Task: estimate the harmonic transition-state theory on optB88-vdW//rev-vdW-DF2 result for the reaction Al(C2H5)(dmap)* → Al(C2H5)* + dmap* on Al/Cu-terminated θ-CuAl2(101) (dmap: 1-dimethylamino-2-propoxide) (remark: the same calculation in rev-vdW-DF2 missed its lab check on barriers).
Answer: lg(k_fwd/s⁻¹) at 200 °C -1.5, lg(k_fwd/s⁻¹) at 300 °C 1.2, lg(k_fwd/s⁻¹) at 400 °C 3.1 and 300 °C reverse rate constant per site at unit coverages, log10(k/s⁻¹) 4.9

Q: What does harmonic transition-state theory on r2SCAN+rVV10//rev-vdW-DF2 give for H elimination from adsorbed Pt(CH3)2(CO)2 to adsorbed Pt(CH2)(CH3)(CO)2 on Si-terminated PtSi(011) (lattice axes b < a < c) carrying 17.7 Pt/nm² (slab area 1.58 × 10⁻¹⁴ cm² per cell) (remark: the same calculation in rev-vdW-DF2 missed its lab check on clean surfaces' barriers; an adsorbed state may be short-lived; it may split as it lands; the surface itself rearranges; only an estimate, as no saddle converged; may be too fast, as any rise to the separated fragments isn't counted)?
A: The lg(k_fwd/s⁻¹) at 200 °C is 9.0, the lg(k_fwd/s⁻¹) at 300 °C is 9.6 and the lg(k_fwd/s⁻¹) at 400 °C is 10.0.

Task: estimate the harmonic transition-state theory on r2SCAN+rVV10//rev-vdW-DF2 result for the reaction Ru(cymene)(tmm)* + O* → Ru(cyclo[C(CH(CH3)2)CHCHC(CH2)CHCH])(tmm)* + OH* on Ru(0001) precovered with 5.0 O per nm² (1.59 nm² cell, cymene: p-cymene, tmm: trimethylenemethane) (remark: the same calculation in rev-vdW-DF2 missed its lab check on clean surfaces' barriers; may be too fast, as any rise to the separated fragments isn't counted).
Answer: log10 of the forward rate constant in s⁻¹ at 200 °C, per site at unit coverages 1.2, log10 of the forward rate constant in s⁻¹ at 300 °C, per site at unit coverages 3.3 and log10 of the forward rate constant in s⁻¹ at 400 °C, per site at unit coverages 4.8

Q: What does harmonic transition-state theory on optB88-vdW//rev-vdW-DF2 give for the reaction cyclo[C(CH2CH3)CH2CH2CH2CH]* → cyclo[C(CH2CH3)CH2CH2CHCH]* + H* on Al-terminated Ni2Al3(10-11) (remark: the same calculation in rev-vdW-DF2 missed its lab check on barriers)?
A: The lg(k_fwd/s⁻¹) at 200 °C is 4.0, the lg(k_fwd/s⁻¹) at 300 °C is 5.6, the lg(k_fwd/s⁻¹) at 400 °C is 6.7, the 300 °C reverse rate constant per site at unit coverages, log10(k/s⁻¹) is 3.6 and the log₁₀ of the surface reaction probability per collision from the gas phase at 300 °C is 0.0.

Task: estimate the harmonic transition-state theory on rev-vdW-DF2 result for the surface step CH3C(C)NCCHN(ads) → CH3C(C)NC(ads) + HCN(ads) on Al/Co-terminated CoAl(110) with a preadsorbed AlCl coverage of 3.3 nm⁻² (slab area 0.91 × 10⁻¹⁴ cm² per cell) (remark: this method missed its lab check on clean surfaces' barriers; the barrier may be too high, as the path starts above the reactants' lowest state).
Answer: lg(k_fwd/s⁻¹) at 200 °C 0.8, lg(k_fwd/s⁻¹) at 300 °C 3.1, lg(k_fwd/s⁻¹) at 400 °C 4.7 and 300 °C reverse rate constant per site at unit coverages, log10(k/s⁻¹) -5.6

Task: estimate the harmonic transition-state theory on optB88-vdW//rev-vdW-DF2 result for the reaction MoH2Cp2* → MoHCp2* + H* on Mo(110) precovered with 4.6 NH per nm² (slab area 1.75 × 10⁻¹⁴ cm² per cell) (remark: the same calculation in rev-vdW-DF2 missed its lab check on clean surfaces' barriers; an adsorbate's ring lies on the surface, and has nearly left its metal; may be too fast, as any rise to the separated fragments isn't counted).
Answer: lg(k_fwd/s⁻¹) at 200 °C 12.1, lg(k_fwd/s⁻¹) at 300 °C 12.3 and lg(k_fwd/s⁻¹) at 400 °C 12.5

Task: estimate the harmonic transition-state theory on rev-vdW-DF2 result for the reaction ZrCp2Cl2* + SiCl3* → ZrCp2Cl* + SiCl4* on Si-terminated ZrSi2(021) (axes c < a < b) (remark: this method missed its lab check on barriers).
Answer: log10 of the forward rate constant in s⁻¹ at 200 °C, per site at unit coverages -0.7, log10 of the forward rate constant in s⁻¹ at 300 °C, per site at unit coverages 1.7 and log10 of the forward rate constant in s⁻¹ at 400 °C, per site at unit coverages 3.2

Task: estimate the harmonic transition-state theory on RPBE//rev-vdW-DF2 result for CH3C(CH)(O)O* → CH3C(C)(O)O* + H* on Ir(100).
Answer: lg(k_fwd/s⁻¹) at 200 °C 6.9, lg(k_fwd/s⁻¹) at 300 °C 8.1, lg(k_fwd/s⁻¹) at 400 °C 8.9 and 300 °C reverse rate constant per site at unit coverages, log10(k/s⁻¹) 7.1

Task: estimate the harmonic transition-state theory on RPBE//rev-vdW-DF2 result for the reaction Ti(CH3)2Cp2* → Ti(cyclo[CCHCHCHCH])(CH3)2(Cp)* + H* on Si-terminated C54-TiSi2(111) precovered with 13.2 H per nm² (slab area 1.82 × 10⁻¹⁴ cm² per cell) (remark: the surface itself rearranges; the layer rearranges into a lower form than its reference; the layer has a lower arrangement that the search missed; counts from the reactant's rearranged layer; the top may be too high, as its layer is in a higher form than the reactant's; the search may have missed a lower arrangement of the layer; may include a further rebuilding of the surface; may be too fast, as any rise to the separated fragments isn't counted; the reactant is unbound in this method, so this means little).
Answer: lg(k_fwd/s⁻¹) at 200 °C -8.6, lg(k_fwd/s⁻¹) at 300 °C -5.0 and lg(k_fwd/s⁻¹) at 400 °C -2.5

Q: What does harmonic transition-state theory on RPBE//rev-vdW-DF2 give for the reaction cyclo[C(CH2CH3)(SiH2)CHCHCHCH]* → (EtCp)* + SiH2* on Co/Si-terminated CoSi2(110)?
A: The lg(k_fwd/s⁻¹) at 200 °C is 8.4, the lg(k_fwd/s⁻¹) at 300 °C is 9.5, the lg(k_fwd/s⁻¹) at 400 °C is 10.2 and the 300 °C reverse rate constant per site at unit coverages, log10(k/s⁻¹) is 7.0.

Task: estimate the harmonic transition-state theory on optB88-vdW//rev-vdW-DF2 result for the reaction ZrCpCl2* → ZrCpCl* + Cl* on Al-terminated D023-ZrAl3(110) (remark: the same calculation in rev-vdW-DF2 missed its lab check on barriers).
Answer: lg(k_fwd/s⁻¹) at 200 °C 8.7, lg(k_fwd/s⁻¹) at 300 °C 9.4, lg(k_fwd/s⁻¹) at 400 °C 9.9 and 300 °C reverse rate constant per site at unit coverages, log10(k/s⁻¹) 7.6

Task: estimate the harmonic transition-state theory on rev-vdW-DF2 result for the dissociation of adsorbed TaI5 into adsorbed TaI4 and I on the H-covered, Si-terminated TaSi2(10-12) surface (13.8 H nm⁻²) (slab area 1.53 × 10⁻¹⁴ cm² per cell) (remark: this method missed its lab check on clean surfaces' barriers; the surface itself rearranges; the layer rearranges into a higher form than its reference, and a lower one may exist; may be too fast, as any rise to the separated fragments isn't counted).
Answer: lg(k_fwd/s⁻¹) at 200 °C 2.4, lg(k_fwd/s⁻¹) at 300 °C 4.1, lg(k_fwd/s⁻¹) at 400 °C 5.2 and log10(reaction probability per collision from the gas) at 300 °C, site blocking by the layer ignored -2.9

Q: What does harmonic transition-state theory on optB88-vdW//rev-vdW-DF2 give for dissociation of adsorbed SiH2I2 into SiH2I* and I* on the Co/Si-terminated (100) surface of CoSi at an EtCp precoverage of 1.9 nm⁻² (slab area 1.56 × 10⁻¹⁴ cm² per cell) (remark: the same calculation in rev-vdW-DF2 missed its lab check on clean surfaces' barriers; it may split as it lands; the barrier may be too low, as DFT didn't follow the whole path)?
A: The lg(k_fwd/s⁻¹) at 200 °C is 5.5, the lg(k_fwd/s⁻¹) at 300 °C is 6.8 and the lg(k_fwd/s⁻¹) at 400 °C is 7.7.

Task: estimate the harmonic transition-state theory on optB88-vdW//rev-vdW-DF2 result for the reaction Si2H6* → 2 SiH3* on Si-terminated NbSi2(10-12) precovered with 6.5 Br per nm² (slab area 1.53 × 10⁻¹⁴ cm² per cell) (remark: the same calculation in rev-vdW-DF2 missed its lab check on clean surfaces' barriers; the surface itself rearranges; an adsorbed state may be short-lived; the layer rearranges into a higher form than its reference, and a lower one may exist; only an estimate, as no saddle converged).
Answer: lg(k_fwd/s⁻¹) at 200 °C -8.3, lg(k_fwd/s⁻¹) at 300 °C -5.1 and lg(k_fwd/s⁻¹) at 400 °C -2.8

Task: estimate the harmonic transition-state theory on optB88-vdW//rev-vdW-DF2 result for the reaction N2H4* → 2 NH2* on Rh(211) precovered with 1.7 acac per nm² (1.78 nm² cell, acac: acetylacetonate) (remark: the same calculation in rev-vdW-DF2 missed its lab check on clean surfaces' barriers).
Answer: lg(k_fwd/s⁻¹) at 200 °C 10.7, lg(k_fwd/s⁻¹) at 300 °C 11.4, lg(k_fwd/s⁻¹) at 400 °C 11.8 and 300 °C reverse rate constant per site at unit coverages, log10(k/s⁻¹) -7.3

Task: estimate the harmonic transition-state theory on rev-vdW-DF2 result for the reaction HfH(cyclo[CCHCHCHCH])(Cp)* → HfH(cyclo[CCHCHCHCH])* + (Cp)* on Hf/N-terminated HfN(100) (remark: this method missed its lab check on barriers).
Answer: lg(k_fwd/s⁻¹) at 200 °C 4.2, lg(k_fwd/s⁻¹) at 300 °C 5.8, lg(k_fwd/s⁻¹) at 400 °C 7.0 and 300 °C reverse rate constant per site at unit coverages, log10(k/s⁻¹) 9.1

Task: estimate the harmonic transition-state theory on r2SCAN+rVV10//rev-vdW-DF2 result for the reaction Zn(iPr-amd)(C2H5)* → Zn(iPr-amd)* + C2H5* on Cu(111) (iPr-amd: N,N'-diisopropylacetamidinate) (remark: the same calculation in rev-vdW-DF2 missed its lab check on barriers).
Answer: lg(k_fwd/s⁻¹) at 200 °C 5.2, lg(k_fwd/s⁻¹) at 300 °C 6.5, lg(k_fwd/s⁻¹) at 400 °C 7.4, 300 °C reverse rate constant per site at unit coverages, log10(k/s⁻¹) 4.1 and log₁₀ of the surface reaction probability per collision from the gas phase at 300 °C 0.0

Task: estimate the harmonic transition-state theory on rev-vdW-DF2 result for the reaction Al(C2H5)(acac)* → Al(C2H5)* + acac* on Al/Ru-terminated RuAl(110) (acac: acetylacetonate) (remark: this method missed its lab check on barriers; DFT didn't follow the whole path).
Answer: lg(k_fwd/s⁻¹) at 200 °C 4.4, lg(k_fwd/s⁻¹) at 300 °C 6.1, lg(k_fwd/s⁻¹) at 400 °C 7.4 and 300 °C reverse rate constant per site at unit coverages, log10(k/s⁻¹) 10.6

Q: What does harmonic transition-state theory on optB88-vdW//rev-vdW-DF2 give for the reaction SiH3N(CH3)2* → SiH2N(CH3)2* + H* on Si-terminated tetragonal WSi2(112) precovered with 9.6 CO per nm² (1.24 nm² cell) (remark: the same calculation in rev-vdW-DF2 missed its lab check on clean surfaces' barriers; the surface itself rearranges; the layer rearranges into a lower form than its reference; an adsorbed state may be short-lived; the layer has a lower arrangement that the search missed; the barrier may be far too high, as the path may not begin at the reactant's lowest pose; the saddle has no imaginary mode on a rigid slab; counts from the reactant's rearranged layer; the search may have missed a lower arrangement of the layer; may include a further rebuilding of the surface; the layer is metastable; may be too fast, as any rise to the separated fragments isn't counted)?
A: The lg(k_fwd/s⁻¹) at 200 °C is 5.0, the lg(k_fwd/s⁻¹) at 300 °C is 6.3 and the lg(k_fwd/s⁻¹) at 400 °C is 7.3.

Q: What does harmonic transition-state theory on rev-vdW-DF2 give for CH2CHCHC* → CHCHCHC* + H* on Pt(111) (remark: this method missed its lab check on barriers)?
A: The lg(k_fwd/s⁻¹) at 200 °C is 5.9, the lg(k_fwd/s⁻¹) at 300 °C is 7.3, the lg(k_fwd/s⁻¹) at 400 °C is 8.3 and the 300 °C reverse rate constant per site at unit coverages, log10(k/s⁻¹) is 7.6.

Task: estimate the harmonic transition-state theory on optB88-vdW//rev-vdW-DF2 result for C2H4(ads) → CH2CH(ads) + H(ads) on Al-terminated NiAl(100) (remark: the same calculation in rev-vdW-DF2 missed its lab check on barriers).
Answer: lg(k_fwd/s⁻¹) at 200 °C 0.4, lg(k_fwd/s⁻¹) at 300 °C 2.6, lg(k_fwd/s⁻¹) at 400 °C 4.1, 300 °C reverse rate constant per site at unit coverages, log10(k/s⁻¹) 2.3 and log₁₀ of the surface reaction probability per collision from the gas phase at 300 °C 0.0

Q: What does harmonic transition-state theory on r2SCAN+rVV10//rev-vdW-DF2 give for the reaction Ti(CH3)Cp2* → Ti(CH3)(Cp)* + (Cp)* on Si/Ti-terminated Ti5Si3(0001) (remark: the same calculation in rev-vdW-DF2 missed its lab check on barriers; run without spin, with rev-vdW-DF2's change with spin added; the program warned about an electronic state; an adsorbate's ring lies on the surface, and has nearly left its metal; an earlier saddle may be higher)?
A: The lg(k_fwd/s⁻¹) at 200 °C is 4.4, the lg(k_fwd/s⁻¹) at 300 °C is 5.8 and the lg(k_fwd/s⁻¹) at 400 °C is 6.9.

Q: What does harmonic transition-state theory on r2SCAN+rVV10//rev-vdW-DF2 give for the surface step AlCl3* + CuCl* → AlCl4* + Cu* on the Al/Cu-terminated (001) surface of η2-CuAl, indexed with b < c < a (remark: the same calculation in rev-vdW-DF2 missed its lab check on barriers; only an estimate, as no saddle converged; further bonds break past the saddle)?
A: The log10 of the forward rate constant in s⁻¹ at 200 °C, per site at unit coverages is 4.6, the log10 of the forward rate constant in s⁻¹ at 300 °C, per site at unit coverages is 6.0, the log10 of the forward rate constant in s⁻¹ at 400 °C, per site at unit coverages is 7.1 and the 300 °C reverse rate constant per site at unit coverages, log10(k/s⁻¹) is 13.1.

Q: What does harmonic transition-state theory on r2SCAN+rVV10//rev-vdW-DF2 give for the reaction Si2H6* → SiH3SiH2* + H* on Si-terminated NiSi2(111) precovered with 7.8 CO per nm² (1.15 nm² cell) (remark: the same calculation in rev-vdW-DF2 missed its lab check on clean surfaces' barriers; the surface itself rearranges; the layer rearranges into a lower form than its reference; the layer has a lower arrangement that the search missed; counts from the reactant's rearranged layer; the top may be too high, as its layer is in a higher form than the reactant's; the layer is metastable; only an estimate, as no saddle converged)?
A: The lg(k_fwd/s⁻¹) at 200 °C is 5.6, the lg(k_fwd/s⁻¹) at 300 °C is 6.7 and the lg(k_fwd/s⁻¹) at 400 °C is 7.4.